When B₅N₃PAs [Imm2] is calculated with PET-MAD-S 1.6 (machine-learned potential) (remark: without LO-TO splitting), the highest zone-center phonon is 1047 cm⁻¹. We ran MACE-MPA-0 (machine-learned potential) on SnPtO₄ (tin platinum oxide) [I4₁md] (remark: without LO-TO splitting) and found that its highest zone-center phonon is 697 cm⁻¹.